elementary step SiCl₄* → SiCl₃* + Cl* on the Cp-precovered (3.4 per nm²) Si-terminated CoSi₂(111) surface, surface cell area 1.49 nm²
functional: rev-vdW-DF2
remark: the barrier may be too high, as the path starts above the reactants' lowest state; the surface itself rearranges; the layer rearranges into a higher form than its reference, and a lower one may exist; the search may have missed a lower arrangement of the layer; the barrier may be too low, as DFT didn't follow the whole path
Si-Cl distance in the transition state (breaking bond): 2.76 Å
magnitude of the transition state's imaginary frequency (rigid slab): 55 cm-1
net Bader charge on the adsorbate in the transition state: -0.86 e
zero-point correction to the forward barrier: -0.06 eV

bond scission in adsorbed SiClCH₃ yielding SiCH₃* + Cl* on the Si/Ti-terminated (131) plane of the C54 polymorph of TiSi₂ (Miller indices for a < b < c)
functional: rev-vdW-DF2
Si-Cl distance in the transition state (breaking bond): 2.39 Å
magnitude of the transition state's imaginary frequency (rigid slab): 26 cm-1
net Bader charge on the adsorbate in the transition state: -0.41 e
zero-point correction to the forward barrier: 0.00 eV

the reaction SiCl2N(CH3)2* → SiClN(CH3)2* + Cl* on Si-terminated Mo5Si3(110)
functional: rev-vdW-DF2
Si-Cl distance in the transition state (breaking bond): 2.65 Å
magnitude of the transition state's imaginary frequency (rigid slab): 117 cm-1
net Bader charge on the adsorbate in the transition state: -0.50 e
zero-point correction to the forward barrier: -0.03 eV